Calculated properties

Task: estimate the N12 result for TiNb2Ru (space group F-43m) (at 9 GPa).
Answer: min. optical phonon freq. at Γ (imag. as negative) 195.5 cm⁻¹

Task: estimate the rVV10 result for β-indium monoselenide ([11-20] axis strained uniaxially by +1%).
Answer: min. optical phonon freq. at Γ (imag. as negative) 15.48 cm⁻¹

Task: estimate the MACE-MPA-0 (machine-learned potential) result for Na2HOCl (space group P2_1/m).
Answer: min. optical phonon freq. at Γ (imag. as negative) 70.32 cm⁻¹

Task: estimate the HSE06 hybrid DFT result for NaHf2N3 (space group P-3m1).
Answer: theoretical E_gap 2.97 eV